Computed values

| formula | symmetry | case | functional | result |
|---|---|---|---|---|
| tetragonal AgAl3Mn2 | P4/mmm | neutral Al antisite on the Mn site (AlMn), 24-atom cell | PBEsol+DMFT | largest long-lived d-shell local moment in the paramagnetic state 2.712 μ_B; largest equal-time local magnetic moment of any d shell 3.068 μ_B |
| tetragonal Al4Co2Cu | I4/mmm | (1 0 1) face, 11.0 Å film | PBEsol+DMFT | largest long-lived d-shell local moment in the paramagnetic state 1.233 μ_B; largest equal-time local magnetic moment of any d shell 1.683 μ_B; quasiparticle mass enhancement factor m*/m_b 2.152 |
| L12 GeNi3 | - | - | PBEsol+DMFT | largest long-lived d-shell local moment in the paramagnetic state 0.080 μ_B; largest equal-time local magnetic moment of any d shell 1.004 μ_B |
| cubic Mn2SbTi | Fm-3m | - | PBEsol+DMFT | largest long-lived d-shell local moment in the paramagnetic state 1.740 μ_B; largest equal-time local magnetic moment of any d shell 2.587 μ_B |
| triclinic Mo3ReS6Te2 | P1 | - | PBEsol+DMFT | largest long-lived d-shell local moment in the paramagnetic state 0.104 μ_B; largest equal-time local magnetic moment of any d shell 1.750 μ_B |
| tetragonal CoFePt | I4mm | (1 0 0) face, 6.7 Å film | PBEsol+DMFT | largest long-lived d-shell local moment in the paramagnetic state 2.711 μ_B; largest equal-time local magnetic moment of any d shell 2.889 μ_B |
| tetragonal Al2CuPt2Ru | P-4m2 | - | PBEsol+DMFT | largest long-lived d-shell local moment in the paramagnetic state 0.415 μ_B; largest equal-time local magnetic moment of any d shell 1.644 μ_B |
| VCr3Pt12 | Im-3m | - | PBEsol+DMFT | largest long-lived d-shell local moment in the paramagnetic state 3.550 μ_B; largest equal-time local magnetic moment of any d shell 3.784 μ_B |